Formula & Symmetry & Theory & Remark & Formation energy referenced to the R-3 phases of Rb2LuGaBr6 and Rb2LuGaCl6 [meV/atom] \\
\hline
triclinic GaLuRb2Br3Cl3 & No. 1 & TM & doubtful: it includes the strain energy of another functional's geometry & -3.565 \\
triclinic GaLuRb2Br5Cl & No. 1 & DFT-LDA & doubtful: it includes the strain energy of another functional's geometry & -3.284 \\